Formula & Space group & Case & Theory & Remark & Surface energy [J/m²] & measured \\
\hline
(0 0 1) BaSi surface & Cmcm & 8.3 Å slab & MACE-MPA-0 (machine-learned potential) & - & 0.47 & - \\
layered LiMoO2 & R-3m & (11-20) surface, 4.1 Å film & DFT-PBEsol & - & 1.93 & - \\
(0 0 1) α-Ta surface & - & 16.4 Å slab & DFT-PBE & doubtful: it includes the strain energy of another functional's geometry & 2.51 & Ta (Im-3m): mean surface energy 2.5 J/m² (solid at melting point) \\
(1 1 0) FeCoNi$_{2}$ surface & P4mm & 6.9 Å slab & PET-OMat-S (machine-learned potential) & - & 2.47 & - \\
(1 0 0) Al$_{5}$P$_{3}$As$_{2}$ surface & Imm2 & 3.9 Å slab & PBE+D3(BJ) & doubtful: it includes the strain energy of another functional's geometry & 0.93 & - \\
(11$\bar{2}$0) wurtzite ZnS surface & - & 9.5 Å slab & DFT (LDA) & doubtful: it includes the strain energy of another functional's geometry & 0.60 & - \\
(1 1 0) B2 CoTi surface & Pm$\bar{3}$m & 16.9 Å slab & PET-OMat-S (machine-learned potential) & - & 1.71 & - \\
tetrataenite (NiFe) & - & (1 1 0) surface plane, 5.2 Å slab & DFT (r2SCAN) & doubtful: it includes the strain energy of another functional's geometry & 2.55 & - \\
(11$\bar{2}$0) delafossite EuCuO$_{2}$ surface & - & 3.7 Å slab & PET-OMat-S (machine-learned potential) & - & 0.59 & - \\
D022 NbAl3 & I4/mmm & (100) surface, 7.7 Å film & DFT (r2SCAN) & - & 2.19 & - \\
(10$\bar{1}$0) Au$_{5}$CuSn$_{6}$ surface & P$\bar{3}$m1 & 7.5 Å slab & DFT (r2SCAN) & doubtful: it includes the strain energy of another functional's geometry & 0.71 & - \\
HfVO4 & Cmmm & (100) surface, 9.8 Å film & DFT-PBEsol & - & 0.95 & - \\
(1 1 0) Mn$_{2}$ZnAl surface & P4/mmm & 5.7 Å slab & PET-OMat-S (machine-learned potential) & - & 1.67 & - \\
(1 0 0) Sr$_{2}$Ca$_{2}$SiGe surface & Pmn2$_{1}$ & 9.8 Å slab & PET-MAD-S 1.6 (machine-learned potential) & - & 0.81 & - \\
(11$\bar{2}$0) CaEu surface & P$\bar{6}$m2 & 9.7 Å slab & DFT-PBE & - & 0.51 & - \\
(11$\bar{2}$0) MgGeN$_{2}$ surface & P3m1 & 6.5 Å slab & PET-OMat-S (machine-learned potential) & - & 1.10 & - \\
(0 0 1) CaI$_{2}$ surface & Pnnm & 13.7 Å slab & MS2 & doubtful: it includes the strain energy of another functional's geometry & 0.27 & - \\
(11$\bar{2}$0) GaAl$_{2}$P$_{3}$ surface & P3m1 & 9.7 Å slab & revPBE & doubtful: it includes the strain energy of another functional's geometry & 0.80 & - \\
YAlGe & Cmcm & (010) surface, 10.3 Å film & DFT-PBE & doubtful: it includes the strain energy of another functional's geometry & 1.25 & - \\
(11$\bar{2}$0) Nb$_{2}$C surface & P$\bar{3}$m1 & 6.2 Å slab & DFT-PBE & - & 3.07 & - \\
(11$\bar{2}$0) SnGe$_{2}$SeTe$_{2}$ surface & P3m1 & 8.4 Å slab & DFT-PBE & - & 0.21 & - \\
(1 0 0) In$_{2}$GaAs$_{3}$ surface & Imm2 & 6.3 Å slab & MACE-MPA-0 (machine-learned potential) & - & 0.49 & - \\
AgLiS & Cmcm & (100) surface, 6.8 Å film & PET-MAD-S 1.6 (machine-learned potential) & - & 0.43 & - \\
B20 PtAl & P213 & (001) surface, 12.2 Å film & SevenNet-0 (machine-learned potential) & - & 0.97 & - \\
ZnSiAsSb & R3m & (11-20) surface, 8.2 Å film & PET-MAD-S 1.6 (machine-learned potential) & - & 0.68 & - \\
(0 0 1) IrPd$_{2}$NiGe$_{2}$ surface & P$\bar{4}$m2 & 6.4 Å slab & SevenNet-0 (machine-learned potential) & - & 0.94 & - \\
CoCu2 & P-3m1 & (0001) surface, 12.7 Å film & DFT-PBEsol & doubtful: it includes the strain energy of another functional's geometry & 1.72 & - \\
(1 0 0) MoCoNiSi$_{6}$ surface & I4mm & 3.6 Å slab & MACE-MPA-0 (machine-learned potential) & - & 1.36 & - \\
Ru2PtNi & Pmmm & (110) surface, 8.7 Å film & DFT-PBEsol & - & 2.34 & - \\
(10$\bar{1}$1) PtTe surface & R$\bar{3}$m & 13.5 Å slab & DFT-PBE & doubtful: it includes the strain energy of another functional's geometry & 0.70 & - \\
(11$\bar{2}$0) In$_{2}$AlP$_{2}$As surface & P3m1 & 6.2 Å slab & DFT-PBE & - & 0.59 & - \\
(0 0 1) CoNiGeSi surface & P2$_{1}$ & 9.0 Å slab & DFT-PBE & doubtful: it includes the strain energy of another functional's geometry & 1.30 & - \\